DFT results

Calculations on LaYCo4P4 [C2/m] (+2% biaxial strain in the (001) plane, other dimensions held) with PBE yield an electronic DOS in a window of about ±0.2 eV centered on the Fermi energy of 0.465 states/eV per atom, a spin polarisation near the Fermi level of 5.46 %, a max. atomic spin moment ms of 0.793 μB and an average in-plane stress (tensile positive) of 5.501 GPa.